amorphous InGaZnO<sub>4</sub>, O atom (bonded to 1 In and 2 Ga; 2.97 Å from the defect) (the higher in coupling of 2 such) at an O vacancy holding one H (charge +1; as H on metal; the missing O was bonded to 2 In and 1 Ga; nearest metals Ga at 1.8 Å, In at 2.2 Å, In at 3.0 Å, Ga at 3.7 Å and Ga at 3.7 Å)
functional: r2SCAN
remark: such values missed their lab check; a learned potential made the glass
quadrupole coupling C_Q of ¹⁷O: 6.11 MHz
field-gradient asymmetry η: 0.15

clean MgO(100) surface, reaction Mg* + 2 Hacac(g) → Mg vacancy holding 2 H + Mg(acac)2(g) at a top Mg atom (originally bonded to 5 O), periodic surface cell, 1.41 nm² in area
functional: rev-vdW-DF2//r²SCAN+rVV10
remark: r2SCAN+rVV10 missed its lab check on which materials etch
overall reaction energy per atom removed: -0.03 eV

cubic Al<sub>3</sub>Zr (Pm-3m), C in an interstitial position
functional: RPBE
remark: not checked against measurements
formation energy relative to that of C's most stable site (extreme Al-rich limit, where a native defect costs no energy): 0.00 eV
formation energy relative to that of C's most stable site (extreme Zr-rich limit, where a native defect costs no energy): 0.00 eV
formation energy relative to that of C's most stable site (chemical potentials midway between their two extremes): 0.00 eV

amorphous HfO2 with 6.7 F per nm², reaction Hf(NMe2)* + F* + Ga(NMe2)3(g) → Hf(NMe2)2* + GaF(NMe2)2(g) at a top Hf atom (originally bonded to 5 F and 1 O), 1.19 nm² cell
functional: ωB97M-V//r²SCAN+rVV10
remark: not checked against measurements; one patch of a glass that a learned potential made; the surface is metastable, as it has a lower form
reaction energy of the ligand's uptake: 0.07 eV